Simulation summary

DFT-PBEsol gives Sn$_{3}$PtS$_{7}$Se (R3m, No. 160) (remark: doubtful) an electron effective mass of 0.50 m_e.